formula & symmetry & case & method & remark & result \\
\hline
CO adsorbed on bare Ag(111) & - & coverage 0.87 per nm², intact & rev-vdW-DF2 & - & shortest bond from adsorbate C to surface Ag 2.14 angstrom \\
solid CuCl$_{2}$ & C2/m & etch reaction CuCl2(s) + Hdmae(g) → CuCl(dmae)(g) + HCl(g) (dmae = 2-dimethylaminoethoxide) & r2SCAN+rVV10 & - & overall reaction energy per atom removed 1.68 eV \\
amorphous Ga-Zn-O with Ga:Zn = 1:5 & - & Zn atom (bonded to 4 O; 3.54 Å from the defect) at an O vacancy holding two H (charge +2; as one H on metal and a hydroxyl; the missing O was bonded to 4 Zn; nearest metals Zn at 1.9 Å, Zn at 2.0 Å, Zn at 2.4 Å, Zn at 2.7 Å and Zn at 3.5 Å) & HSE06 on r2SCAN geometries & such values missed their lab check; a learned potential made the glass & ⁶⁷Zn NMR quadrupolar coupling parameter C_Q 7.7 MHz \\
AlN (hexagonal, P63mc) with 6.25% C occupancy on the Al site (3.0×10²¹ cm⁻³) & - & neutral dopant array, unrelaxed cell (undoped r2SCAN lattice), site symmetry m, SOC off & DFT (r2SCAN) & not checked against measurements & calculated ⟨E⟩ − E$_{v}$ of the minority-spin impurity band in the bandgap 0.63 eV; calculated lower edge of the spin-down (minority) in-gap impurity band relative to E$_{V}$ 0.32 eV; calculated upper edge of the minority-spin impurity band in the gap, measured from the valence band maximum 0.78 eV; percentage occupancy of the spin-down (minority) impurity band in the gap 100 %; C-projected weight of the in-gap impurity band (minority spin) 2 %; fraction of the minority-spin in-gap impurity band localized on the nearest neighbors of C 68 % \\
rearranged form of bare monoclinic ZrO2(001) & - & recoil ejection of Zr from the surface, kick along the outward normal to the Zr atom, which has 5 Zr-O bonds to the surface and lies 0.92 Å below the highest atom, 1.07 nm² cell at 0 K, one trajectory after a recoil of 12.57 eV, the departing fragment being the kicked atoms with any ligands that hung on them, less any that have broken away & r2SCAN molecular dynamics & may be off, as the trajectory didn't conserve energy well & maximum force holding the departing fragment back 5.11 eV/Å; rise of the departing fragment at the peak restoring force 0.60 angstrom \\
tungsten disilicide & I4/mmm, no. 139 & Rh in solid solution, chemical potentials bounded by the elemental phases or spontaneous vacancy formation, competing compounds not considered & RPBE on r2SCAN geometries & not checked against measurements; may not be converged with the cell's size; this route is in doubt & Q$_{int}$ (equilibrium, W-rich, from the most stable site) 6.14 eV; Q$_{int}$ (equilibrium, Si-rich, from the most stable site) 7.05 eV \\
monoclinic hafnia & P2$_{1}$/c, no. 14 & complex formed by substitutional Si on the Hf site and a missing O atom, O site with 3 Hf ligands, mean bond length 2.08 Å, net spin moment 0 μB when the charge is -2 and 1 μB when it is -3, metastable geometry at charge -2 & HISS + one-dimensional multiphonon theory with HSE06 coupling & it has rearranged away from the named sites; one charge is never the lowest (negative U); such values missed their lab check badly, and real capture can be far faster & direct multiphonon-emission cross section for conduction-band electron capture at 300 K, q = -2 2.3e-20 cm² \\
a single P adatom on W(100) & - & - & RPBE & the same calculation in r2SCAN+rVV10 missed its lab check on barriers & activation energy for adatom hopping along the easiest direction 1.672 eV; E$_{a}$ for hopping along the second-fastest diffusion direction 1.672 eV \\